{"compound": "gallium nitride", "system": "(110) film, thickness ~8 Å, In replacing the outermost Ga atoms", "method": "LAK", "computed smallest direct gap [eV]": 0.357}
{"compound": "manganese metastannate", "space_group": "R32, #155", "method": "rigid-ion Morse (force field)", "remark": "not the ground state", "elastic constant C44 [GPa]": 76.08, "highest zone-centre vibration of the computed cell [cm⁻¹]": 742.7}
{"compound": "Zr3Hf3N8", "space_group": "Imm2", "system": "neutral Hf interstitial, 28-atom cell", "method": "BLYP", "computed widest gap near the Fermi level [eV]": 0.730, "computed gap between filled and empty levels [eV]": 0.000}
{"compound": "Te₂S", "space_group": "C2, #5", "method": "MACE-MPA-0+D3(BJ) (machine-learned potential)", "remark": "doubtful: this method may have relaxed the cell to another structure than the given one", "bulk modulus [GPa]": 57}
{"compound": "W₃NbSe₃STe₄", "space_group": "Pm, #6", "method": "PET-OMat-S (machine-learned potential)", "remark": "doubtful: it includes the strain energy of another functional's geometry", "formation energy [eV per atom]": -0.4}
{"compound": "ZrSiC2", "space_group": "R3m", "method": "LDA", "computed band gap [eV]": 0.9}
{"compound": "γ-Zn₈Ag₅", "method": "PET-MAD-S 1.6 (machine-learned potential)", "formation energy [eV per atom]": 0.0, "experimental value": "formation enthalpy -103 kJ/mol (298 K)"}
{"compound": "Al2CTe", "space_group": "R3m", "system": "(11-20) surface, 10.8 Å film", "method": "PBE", "computed band gap [eV]": 0.6}